First-principles data

Calculations on CO on CO-precovered Rh(211) (precoverage 5.6 nm⁻²) (1.07 nm² cell) with rev-vdW-DF2 yield a nearest surface Rh distance from adsorbate C of 2.00 Å and an internal C-O bond length of the adsorbate of 1.17 Å.